Within r²SCAN+rVV10, polar orthorhombic (Pca21) Hf0.5Zr0.5O2 with Ca on 3.12% of the cation sites and compensating vacancies on 1.56% of the O sites ((001) film at +2% biaxial strain, one quasi-random Zr16Hf15CaO63 cell, uniform polarization reversal with oxygen crossing the cation planes, through Pbcm) is found to have a volume per cation site (TS) of 33.51 Å3 and a calculated bandgap energy (at the transition state) of 3.5 eV.

Within r²SCAN+rVV10, polar orthorhombic (Pca21) Hf0.5Zr0.5O2 with Gd on 6.25% of the cation sites, Ti on 3.12% of the cation sites and compensating vacancies on 1.56% of the O sites (stress-free, one quasi-random Zr15Hf14Gd2TiO63 cell, uniform polarization reversal with the polar and spacer layers swapping roles) (remark: 4f levels left out) is found to have a volume per cation site (TS) of 33.78 Å3 and a calculated bandgap energy (at the transition state) of 3.2 eV.

polar orthorhombic (Pca21) Hf0.5Zr0.5O2 with Cd on 6.25% of the cation sites and compensating vacancies on 3.12% of the O sites (stress-free, one quasi-random Hf15Zr15Cd2O62 cell) was studied in r²SCAN+rVV10, where its cell volume normalised by the number of cation sites equals 33.74 Å3 and its average anion off-centring along the polar direction, relative to the fluorite sites equals 0.273 Å.

Mg-Ti co-doped wurtzite AlN with 25% Mg and 25% Ti on the cation sites (stress-free, single Al24Mg12Ti12N48 special quasirandom structure, collective polarization reversal through the hexagonal-BN-like intermediate) was studied in r²SCAN+rVV10, where its volume per cation site (TS) equals 21.69 Å3, its saddle-point c/a ratio equals 1.346 and its calculated bandgap energy (at the transition state) equals 1.2 eV.

tetragonal (P42/nmc) Hf0.5Zr0.5O2 with Y on 6.25% of the cation sites and compensating vacancies on 1.56% of the O sites (clamped to the polar phase's (111) plane at +2% biaxial strain, in its own lowest orientation, one quasi-random Hf15Zr15Y2O63 cell) was studied in r²SCAN+rVV10 (remark: the tetragonal cell is distorted, and is tetragonal only on average), where its cell volume normalised by the number of cation sites equals 34.12 Å3 and its σin-plane, mean (+ tensile, − compressive) equals 3.3 GPa.

wurtzite AlN with In on 16.7% of the cation sites, with the dopants filling whole columns along c (stress-free, Al40In8N48 cell, uniform polarization reversal through the layered hexagonal structure) was studied in r²SCAN+rVV10, where its volume per cation site (TS) equals 21.12 Å3, its saddle-point c/a ratio equals 1.294 and its calculated bandgap energy (at the transition state) equals 2.6 eV.

antipolar orthorhombic (Pbca) HfO2 where W fills 6.25% and charge-compensating vacancies fill 3.12% of the cation sites (zero stress, one Hf29W2O64 special quasirandom structure (SQS)) was studied in r²SCAN+rVV10, where its cell volume normalised by the number of cation sites equals 32.62 Å3.

Within r²SCAN+rVV10, layered hexagonal GaN doped with 8.33 cat% B, held flat (epitaxial constraint: wurtzite-phase (0001), biaxial strain 0%, single quasirandom configuration, Ga44B4N48) is found to have a cell volume normalised by the number of cation sites of 21.96 Å3, a c/a ratio of 1.662 and a σin-plane, mean (+ tensile, − compressive) of -13.4 GPa.

Gd-doped tetragonal (P42/nmc) Hf0.5Zr0.5O2 with Gd on 6.25% of cation sites and compensating vacancies on 1.56% of O sites (in-plane lattice fixed to the polar phase's (001) plane at +3% biaxial strain, most stable orientation of this phase, one Hf15Zr15Gd2O63 special quasirandom structure) was studied in r²SCAN+rVV10 (remark: the tetragonal cell is distorted, and is tetragonal only on average), where its cell volume normalised by the number of cation sites equals 35.42 Å3 and its σin-plane, mean (+ tensile, − compressive) equals 9.4 GPa.

Within r²SCAN+rVV10, polar orthorhombic (Pca21) Hf0.5Zr0.5O2 with Sc on 6.25% of the cation sites and compensating vacancies on 1.56% of the O sites ((111) layer, +1% biaxial strain, one quasi-random Hf15Zr15Sc2O63 structure, lowest polarization-inversion path found with no constraint on the path, 32 formula units) is found to have a volume per cation site (TS) of 33.68 Å3 and a calculated bandgap energy (at the transition state) of 4.4 eV.

Within r²SCAN+rVV10, Ca-Ge co-doped wurtzite GaN with 16.7% Ca and 16.7% Ge on the cation sites (zero external stress, single Ga32Ca8Ge8N48 SQS cell, lowest-lying free (unconstrained) switching path found, 48-f.u. cell) is found to have a volume per cation site (TS) of 24.69 Å3, a saddle-point c/a ratio of 1.611 and a calculated bandgap energy (at the transition state) of 1.2 eV.

Within r²SCAN+rVV10, wurtzite ZnO with Mg on 33.3% of the cation sites ((0001) film at +1% biaxial strain, one quasi-random Zn32Mg16O48 cell, uniform polarization reversal through the layered hexagonal structure) is found to have a volume per cation site (TS) of 21.35 Å3, a saddle-point c/a ratio of 1.409 and a calculated bandgap energy (at the transition state) of 2.4 eV.

antipolar o-ZrO2 (Pbca) with Ti substituted at 18.8% of the cation sites (zero stress, one Zr26Ti6O64 special quasirandom structure (SQS)) was studied in r²SCAN+rVV10, where its cell volume normalised by the number of cation sites equals 32.54 Å3.

Within r²SCAN+rVV10, polar o-ZrO2 co-doped on the cation sublattice with La (3.12%) and Nb (3.12%) (fully relaxed, one Zr30LaNbO64 SQS, uniform shift-across (SA) switching path through Pbcm, O passing through the cation planes) is found to have a volume per cation site (TS) of 33.38 Å3 and a calculated bandgap energy (at the transition state) of 3.7 eV.

Within r²SCAN+rVV10, wurtzite Al0.67Sc0.33N with Ge on 18.8% of the cation sites and compensating vacancies on 6.25% of the cation sites (stress-free, one quasi-random Al20Sc16Ge9N48 cell, uniform polarization reversal through the layered hexagonal structure) is found to have a volume per cation site (TS) of 22.26 Å3, a saddle-point c/a ratio of 1.262 and a calculated bandgap energy (at the transition state) of 2.3 eV.

Within r²SCAN+rVV10, the polar Pca2₁ phase of HfO2 with 6.25 cat.% Si (zero stress, one Hf30Si2O64 special quasirandom structure (SQS)) is found to have a cell volume normalised by the number of cation sites of 32.97 Å3 and an average anion off-centring along the polar direction, relative to the fluorite sites of 0.221 Å.